First-principles data

According to HSE06, a Si dangling-bond center (•Si≡N3) with its Si replaced by Sb near the interface between SiO₂ and the underlying Si₃N₄ (2.0 Å into the amorphous Si3N4 from interface 1) (remark: one site in one model) has a net spin moment (charge state 0) of 0.00 μB, a length of the Sb atom's shortest bond, to N (charge state 0) of 2 Å and an intrinsic atomic orbital (IAO) charge of the Sb atom (charge state 0) of 1.25 e. According to HSE06 on r²SCAN+rVV10 geometries, monoclinic (P21/c) ZrO2 with Ni on 9.38% of the cation sites and compensating vacancies on 4.69% of the O sites (stress-free, one quasi-random Zr29Ni3O61 cell) (remark: not checked against measurements) has an energy relative to the polar Pca21 phase of -46.8 meV per formula unit.